When Fe$_{2}$O$_{3}$(0001) surface in R$\bar{3}$c (6.6 Å thin film) is calculated with DFT (LDA), the density of states N(E) averaged over approximately E$_{F}$ ± 0.2 eV is 0.862 states/eV per atom, the DOS spin polarization near E$_{F}$ is -87.45 % and the largest local magnetic moment (spin contribution) is 2.967 μ_B.
When CdTe(110) surface (6.8 Å thin film) is calculated with DFT (LDA), the electron affinity (EA) is 3.9 eV. Measurements on CdTe (F-43m) find an electron affinity of 4.28 eV (p-type).